Calculated properties

With r²SCAN, we obtain for Zr4TiC5 (R-3m) a shear modulus G of 171 GPa and an E of 412 GPa.
With r²SCAN, we obtain for YCrO4 (I41/a) a shear modulus G of 61 GPa and an E of 163 GPa.
Calculations on Nb3NiSi3 (C2/m) with r²SCAN yield a shear modulus G of 106 GPa and an E of 272 GPa.
Calculations on Ce3AlC (Pm-3m) with r²SCAN yield a shear modulus G of 45 GPa and an E of 108 GPa.
Calculations on V2Rh5Ge (Cmmm) with r²SCAN yield a shear modulus G of 111 GPa and an E of 288 GPa.
Calculations on W3Cr5 (Amm2) with GGA-PBEsol yield a shear modulus G of 130 GPa and an E of 339 GPa.
With r²SCAN, we obtain for YThN2 (P4/mmm) a shear modulus G of 103 GPa and an E of 258 GPa.
With r2SCAN+rVV10, we obtain for Sc9O5Te5 (P4/n) a shear modulus G of 31 GPa and an E of 83 GPa.
With r2SCAN+rVV10, we obtain for ThHS (I4/mmm) a shear modulus G of 40 GPa and an E of 106 GPa.
With r²SCAN, we obtain for Bi7TiV8O32 (P1) a shear modulus G of 36 GPa and an E of 92 GPa.
Calculations on Sn3As4 (P-43m) with r2SCAN+rVV10 yield a shear modulus G of 26 GPa and an E of 66 GPa.
Calculations on Li2CuP (P6_3/mmc) with r²SCAN yield a shear modulus G of 50 GPa and an E of 119 GPa.
Calculations on Co7Ir (Fm-3m) with r²SCAN yield a shear modulus G of 106 GPa and an E of 272 GPa.
With r²SCAN, we obtain for HoAgTe2 (P-42_1m) a shear modulus G of 23 GPa and an E of 59 GPa.
With r2SCAN+D4, we obtain for Y2C electride a shear modulus G of 33 GPa and an E of 85 GPa.
With r²SCAN, we obtain for CuS2 (Pa-3) a shear modulus G of 37 GPa and an E of 98 GPa.
Calculations on EuBe2N2 (I4/mcm) with r2SCAN+rVV10 yield a shear modulus G of 79 GPa and an E of 196 GPa.
With r²SCAN, we obtain for Hf2TaC3 (P-3m1) a shear modulus G of 217 GPa and an E of 517 GPa.
With r²SCAN, we obtain for Ti6VIr5 (Cmmm) a shear modulus G of 88 GPa and an E of 233 GPa.
Calculations on Bi2Ru2O7 pyrochlore with GGA-PBEsol yield a shear modulus G of 99 GPa and an E of 255 GPa.
With r²SCAN, we obtain for CuMgV2O7 (P2/c) a shear modulus G of 36 GPa and an E of 95 GPa.
With r²SCAN, we obtain for NbMoNi6 (Pmm2) a shear modulus G of 91 GPa and an E of 243 GPa.
Calculations on zincochromite (ZnCr2O4) with r2SCAN+rVV10 yield a shear modulus G of 75 GPa and an E of 200 GPa.
With GGA-PBEsol, we obtain for ThRh4B4 (P4_2/nmc) a shear modulus G of 104 GPa and an E of 275 GPa.
With r2SCAN+rVV10, we obtain for K2Sb4S7 (C2/c) a shear modulus G of 12 GPa and an E of 30 GPa.
Calculations on Sc4V23GaGe24 (C2) with r²SCAN yield a shear modulus G of 100 GPa and an E of 242 GPa.
With r2SCAN+rVV10, we obtain for TbBr (R-3m) a shear modulus G of 16 GPa and an E of 41 GPa.
Calculations on AuHf7O16 (P1) with r²SCAN yield a shear modulus G of 107 GPa and an E of 275 GPa.
With r2SCAN+rVV10, we obtain for NaAg4F5 (I4/m) a shear modulus G of 16 GPa and an E of 45 GPa.
Calculations on Ca2SeS (R-3m) with r2SCAN+rVV10 yield a shear modulus G of 41 GPa and an E of 99 GPa.
Calculations on Li2BaTe2 (Pnma) with r²SCAN yield a shear modulus G of 18 GPa and an E of 44 GPa.
With r²SCAN, we obtain for Mg8Hg3MoS12 (P1) a shear modulus G of 17 GPa and an E of 47 GPa.